Within optB88-vdW, rhombohedral sodium mercury tin chloride Na2HgSnCl6 (R3) (remark: doubtful: it includes the strain energy of another functional's geometry) is found to have a formation energy of -1.4 eV/atom.
orthorhombic NiZnAl intermetallic (Imma) was studied in PET-OMat-S (machine-learned potential), where its formation energy equals -0.3 eV/atom.
In4AlN5 (Imm2) was studied in PET-MAD-S 1.6 (machine-learned potential), where its formation energy equals -0.4 eV/atom.
rhombohedral ordered CdS0.8Te0.2 (R3m) was studied in rVV10 (remark: doubtful: it includes the strain energy of another functional's geometry), where its formation energy equals -0.6 eV/atom.